When a neutral gallium-site vacancy (V_{Ga}) (14-fold site) in Ga8Pd4Y (C2/m) (26-atom cell) is calculated with HSE12s, the DOS near EF (about ±0.4 eV) is 0.307 states/eV per atom.

We ran HSE06 hybrid DFT on potassium tantalum oxide (Pm-3m) and found that its computed maximum bandgap in the neighbourhood of the Fermi energy is 3.574 eV and its computed energy of the lowest unoccupied state relative to the highest occupied state is 3.574 eV. Experiment gives it a band gap of 3.62 eV (cubic perovskite, 286 K, second of two analyses of same data, Faraday effect).

We ran r2SCAN meta-GGA on the (010) surface of BaAgBiTe3 (P21/m) (6.8 Å film) and found that its computed band-gap energy is 1.05 eV.

When Ni2Cu (C2/c) is calculated with r2SCAN meta-GGA, the total magnetic moment per atom is 0.39 μB per atom.

When nickel at the iron position (Ni_{Fe}) in CsCl-type iron monosilicide (1 in 16) is calculated with DFT (PBEsol), the substitutional energy is 0.99 eV.

When a two-dimensional structure of Pt3S2TeSe3 is calculated with DFT-LDA, the computed band-gap energy is 0.90 eV.

We ran r2SCAN meta-GGA on gallium at the gold position (Ga_{Au}) in AuSrBa4 (P21/m) (1 in 4) (remark: doubtful: the cells may be in different spin or electronic states, so their differences needn't come from the stated change) and found that its substitutional energy is 0.18 eV.

We ran DFT (PBEsol) on the (110) face of Ir3HfSc2 (P4/mmm) (8.8 Å film) and found that its surface energy γ is 2.03 J m⁻².

When bismuth at the niobium position (Bi_{Nb}) (next to 3 S and 3 Se) in Sn2Nb2S7Se (P3m1) (1 in 6) is calculated with r2SCAN meta-GGA, the DOS near EF (about ±0.4 eV) is 0.342 states/eV per atom.

We ran PET-OMAD-S (machine-learned potential) on the (0001) face of Sn3ZnAu3 (R-3) (11.5 Å film) and found that its surface energy γ is 0.34 J m⁻².

We ran BEEF-vdW on the (110) face of NiNb (P4/mmm) (13.4 Å film) and found that its DOS near EF (about ±0.2 eV) is 1.059 states/eV per atom.

When the (010) surface of BiVO4 (Pbcn) (17.8 Å film) is calculated with r2SCAN meta-GGA, the ionization energy is 7.69 eV.

We ran HSE06 hybrid DFT on Al3Pd12Nb (P4/mmm) and found that its DOS near EF (about ±0.4 eV) is 0.330 states/eV per atom.

We ran r2SCAN meta-GGA on yttrium at the titanium position (Y_{Ti}) in B11 AgTi (1 in 16) and found that its substitutional energy is 0.82 eV.

We ran MACE-MPA-0 (machine-learned potential) on ZnNiYSi2 (I-4m2) and found that its polycrystalline shear modulus in the Voigt-Reuss-Hill approximation is 69.55 GPa, its Young's modulus (Voigt–Reuss–Hill average) is 174.0 GPa, its single-crystal elastic constant C11 is 208.7 GPa, its single-crystal elastic constant C12 is 50.58 GPa, its single-crystal elastic constant C13 is 78.50 GPa and its single-crystal elastic constant C33 is 217.7 GPa.

We ran PET-OMAD-S (machine-learned potential) on Na3BrI2 (I4/mmm) and found that its wavenumber of the lowest-lying optical phonon at the Brillouin zone centre (negative if imaginary) is 35.06 cm^-1.

When tin at the rhodium position (Sn_{Rh}) in a sheet of RhSbS3 (1 in 8) is calculated with r2SCAN meta-GGA (remark: doubtful), the work function is 5.09 eV.

When iridium at the iron position (Ir_{Fe}) in L10 FeNi (1 in 16) is calculated with DFT (PBEsol), the DOS near EF (about ±0.4 eV) is 0.854 states/eV per atom, the spin polarization near the Fermi level is -19.83 %, the total spin magnetic moment of the cell is 48.49 μ_B and the maximum site-projected spin moment is 2.666 μ_B.

We ran PBEsol+DMFT on Pt3Co (P4/mmm) and found that its largest long-lived d-shell local moment in the paramagnetic state is 1.398 μ_B, its instantaneous d-shell moment (maximum over sites) is 1.823 μ_B and its quasiparticle mass renormalisation is 2.384.

We ran DFT (PBEsol) on a neutral As vacancy in La2PdAs (Cmcm) (32-atom cell) and found that its DOS near EF (about ±0.4 eV) is 0.731 states/eV per atom.

When a neutral interstitial lithium atom (Li_{i}) in silicon ditelluride (C2/c) (36-atom cell, Te-rich) is calculated with rVV10 (remark: doubtful), the defect formation enthalpy ΔHf is -1.38 eV.

When antimony at the germanium position (Sb_{Ge}) (site 2 of 2) in Rh2CaBaGe2 (P4mm) (1 in 8) is calculated with MACE-MPA-0 (machine-learned potential), the substitutional energy is 0.09 eV.

When the (110) face of ZnCuAuHf (F-43m) (6.7 Å film) is calculated with MVS, the work function is 4.28 eV.

When the (110) face of Pt2FeW (P4/mmm) (7.7 Å film) is calculated with HSE06 hybrid DFT, the work function is 4.77 eV.